Calculated properties

FeNiVZn3 (space group I4/mmm, No. 139) by PBEsol (remark: doubtful) -> enthalpy of formation -0.03 eV atom⁻¹
SiTaZr (space group P-62m, No. 189) by r2SCAN -> enthalpy of formation -0.69 eV atom⁻¹